Computed values

We ran WC on MgTaO3 (space group Pm-3m) and found that its density of states within about 0.2 eV of the Fermi level is 0.304 states/eV per atom.

When ordered W0.6Mo0.4 (space group Fmmm) (-2.4% equibiaxial strain in (100)) is calculated with GGA-PBEsol, the density of states within about 0.2 eV of the Fermi level is 0.511 states/eV per atom, the energy relative to the unstrained cell is 34.90 meV/atom and the mean in-plane stress, positive in tension is -14.75 GPa.

When NiCuAl2 (space group P4/mmm) is calculated with GGA-PBE, the density of states within about 0.2 eV of the Fermi level is 0.223 states/eV per atom and the mean Fermi velocity is 9.280 10⁵ m/s.

We ran GGA-PBE on ordered InP0.5Sb0.5 (space group R3m) (at 8 gigapascals) (remark: doubtful) and found that its density of states within about 0.2 eV of the Fermi level is 0.027 states/eV per atom.